Simulation summary

We ran PBE0-D3(BJ)/SMD//B3LYP-D4 with no outer waters on the aqueous half-reaction [RuO4] + H2O + H⁺ + e⁻ ⇌ [RuO3(OH)(H2O)] (remark: the same calculation in ωB97M-V/SMD missed its lab check; the method's mean absolute error on like measurements is 0.38 V) and found that its standard electrode potential vs SHE is 0.91 V.
We ran r²SCAN-D4/SMD//B3LYP-D4 with no outer waters on the aqueous half-reaction [RuF(OH)4(H2O)]⁻ + H⁺ + e⁻ ⇌ [RuF(OH)3(H2O)2]⁻ (remark: the same calculation in ωB97M-V/SMD missed its lab check; the method's mean absolute error on like measurements is 0.26 V) and found that its standard electrode potential vs SHE is -0.27 V.
We ran ωB97M-V/SMD//B3LYP-D4 with no outer waters on the aqueous half-reaction [VO2Cl(H2O)3] + H⁺ + e⁻ ⇌ [VOCl(OH)(H2O)2] + H2O (remark: this method missed its lab check; the method's mean absolute error on like measurements is 0.49 V) and found that its standard electrode potential vs SHE is 1.18 V.
When the aqueous half-reaction [VO(OH)(H2O)4]⁺ + e⁻ ⇌ [V(OH)3(H2O)3] is calculated with r²SCAN-D4/SMD//B3LYP-D4 with 12 explicit outer waters (remark: the method's mean absolute error on like measurements is 0.30 V), the standard electrode potential vs SHE is -0.16 V.
When the aqueous half-reaction [AsO(OH)3] + 2 H⁺ + 2 e⁻ ⇌ [As(OH)3] + H2O is calculated with r²SCAN-D4/SMD//B3LYP-D4 with no outer waters (remark: the same calculation in ωB97M-V/SMD missed its lab check; the method's mean absolute error on like measurements is 0.26 V), the standard electrode potential vs SHE is 0.55 V.
When the aqueous half-reaction [RuOF4(H2O)] + 2 e⁻ ⇌ [RuF4(OH)2]²⁻ is calculated with LC-ωPBE-D3(BJ)/SMD//B3LYP-D4 with no outer waters and a literature proton hydration energy (remark: the same calculation in ωB97M-V/SMD missed its lab check; the method's mean absolute error on like measurements is 0.44 V), the standard electrode potential vs SHE is 1.82 V.
When the aqueous half-reaction [SnCl3(OH)(H2O)2] + 2 e⁻ ⇌ [SnCl3(OH)]²⁻ + 2 H2O is calculated with PBE0-D3(BJ)/SMD//B3LYP-D4 with no outer waters and a literature proton hydration energy (remark: the same calculation in ωB97M-V/SMD missed its lab check; the method's mean absolute error on like measurements is 0.38 V), the standard electrode potential vs SHE is 0.00 V.
When the aqueous half-reaction [Mn(OH)2(H2O)4]⁺ + e⁻ ⇌ [Mn(OH)2(H2O)3] + H2O is calculated with PBE0-D3(BJ)/SMD//B3LYP-D4 with no outer waters and a literature proton hydration energy (remark: the same calculation in ωB97M-V/SMD missed its lab check; the method's mean absolute error on like measurements is 0.38 V), the standard electrode potential vs SHE is 0.33 V.
We ran ωB97M-V/C-PCM//B3LYP-D4 with no outer waters on the aqueous half-reaction [MoOCl(OH)3(H2O)]⁻ + H⁺ + e⁻ ⇌ [MoCl(OH)4(H2O)]⁻ (remark: the same calculation in ωB97M-V/SMD missed its lab check) and found that its standard electrode potential vs SHE is -0.30 V.
When the aqueous half-reaction [Te(OH)6] + 2 H⁺ + 2 e⁻ ⇌ [TeO(OH)2(H2O)] + 2 H2O is calculated with PBE0-D3(BJ)/SMD//B3LYP-D4 with no outer waters (remark: the same calculation in ωB97M-V/SMD missed its lab check; the method's mean absolute error on like measurements is 0.38 V), the standard electrode potential vs SHE is 1.01 V.
When the aqueous half-reaction [MoOCl2(OH)2(H2O)]⁻ + e⁻ ⇌ [MoCl2(OH)4]²⁻ is calculated with ωB97M-V/SMD//B3LYP-D4 with 12 explicit outer waters (remark: the method's mean absolute error on like measurements is 0.19 V), the standard electrode potential vs SHE is -0.37 V.
When the aqueous half-reaction [VOF3(OH)(H2O)]⁻ + H⁺ + e⁻ ⇌ [VOF3(H2O)]⁻ + H2O is calculated with r²SCAN-D4/SMD//B3LYP-D4 with no outer waters (remark: the same calculation in ωB97M-V/SMD missed its lab check; the method's mean absolute error on like measurements is 0.26 V), the standard electrode potential vs SHE is 0.39 V.